Calculated properties

| crystal | symmetry | case | functional | remark | result |
|---|---|---|---|---|---|
| wurtzite gallium nitride | P63mc, No. 186 | Cd_Ga, Δμ at the growth limit of lowest defect ΔH_f | r²SCAN with HSE06 band edges | - | midgap formation energy 3.15 eV |
| Mg3Nb6O11 | P-3m1 | (01-11) surface, ending in Nb4O5 over Mg | r²SCAN | - | work function Φ 3.12 eV |
| CuZn2InSe4 | I-42m | In vacancy, in the growth that favours it most | r²SCAN with HSE06 band edges | - | defect formation energy ΔH_D,q (q = +3, E_F = E_V) 2.46 eV; defect formation energy ΔH_D,q (q = +2, E_F = E_V) 2.15 eV; defect formation energy ΔH_D,q (q = -2, E_F = E_V) 3.29 eV; defect formation energy ΔH_D,q (q = -3, E_F = E_V) 4.66 eV |
| Al2La4O9 | P21/c, No. 14 | (001) face, top layer 2 O, then La, La, O, half a layer of O and Al, from the bulk band edges | HSE06 | - | E_vac − E_VBM 6.13 eV |
| La3NbO7 | Cmcm, No. 63 | La vacancy hopping, ion charge: 3, path: the easiest | HSE06 on a learned potential's paths | - | E_mig 1.74 eV |
| GeO4Ti | P21/c, No. 14 | V_Ge, Δμ at the growth limit of lowest defect ΔH_f | r²SCAN with HSE06 band edges | further charges may be stable | midgap formation energy 3.92 eV |
| ZB gallium arsenide | - | As_Ga–V_Ga center | HSE06 | As_Ga–v_Ga can rearrange into a lower defect; v_Ga can rearrange into a lower defect | complex binding energy for E_F = E_v + E_g/2 (> 0 is attractive) 1.59 eV; complex binding energy for n-type limit, E_F = E_c (> 0 is attractive) 0.52 eV; complex binding energy for neutral pair from neutral constituents (> 0 is attractive) 1.99 eV |
| L21 AlCo2Fe | - | (111) face, top layer Al, then Co | r²SCAN | - | work function Φ 4.41 eV |
| rutile tantalum dioxide | - | (001) face, top layer TaO2, then TaO2 | r²SCAN | - | work function Φ 3.24 eV |
| Fe2Ni | Cmcm | (001) surface, ending in Fe2Ni over Fe2Ni | r²SCAN | - | tensile surface stress τ averaged over in-plane directions 3.0 N/m |
| tetragonal strontium molybdate | - | O_i | r²SCAN with HSE06 band edges | further charges may be stable | number of unpaired electrons (q = +1) 1; number of unpaired electrons (q = 0) 0.00; number of unpaired electrons (q = -1) 1; number of unpaired electrons (q = -2) 0.00 |
| AsAuBaSr | F-43m, No. 216 | (110) face, top layer AsAuBaSr, then AsAuBaSr, from the bulk band edges | r²SCAN+rVV10 | - | E_vac − E_CBM 2.44 eV |
| GaAl3N4 | Cm | N on Ga's site | r²SCAN with HSE06 band edges | - | zero-phonon line for hole capture in charge state -1 2.58 eV; Franck–Condon relaxation energy on hole trapping by the -1 charge state 0.82 eV; mean energy of the phonons coupled to hole capture by a centre of charge -1 72 meV; classical NMP hole-capture barrier (initial charge state -1) 0.95 eV; emission maximum assuming radiative hole capture by a center of charge -1 1.76 eV; photoluminescence linewidth at 300 K for recombination of a valence-band hole with the defect in charge state -1 0.61 eV |
| ZnSnP1.792As0.208 | I-42d, No. 122 | chemically disordered alloy | HSE06 | - | E_c(k) − E_VBM at zone-boundary k = (0.5, 0.5, 0) 1.84 eV; conduction band edge near k = (0.07, 0, 1) relative to the VBM 1.92 eV |
| B2 CdLu | - | (111) face, top layer Cd, then Lu | r²SCAN | - | work function Φ 3.89 eV |
| Ba2Se4Si | P21/m, No. 11 | Se_i | r²SCAN+rVV10 with HSE06 band edges | - | number of unpaired electrons (q = +2) 0.00; number of unpaired electrons (q = +1) 1; number of unpaired electrons (q = 0) 0.00; number of unpaired electrons (q = -2) 0.00 |